Computed values

According to ωB97X-D3(BJ), gaseous YCl3(thf) (name: trichloro(tetrahydrofuran)yttrium) has a Hirshfeld charge of the yttrium atom of 0.64 e, a q_Hirshfeld per Cl atom of -0.32 e and a Hirshfeld fragment charge, THF of 0.33 e.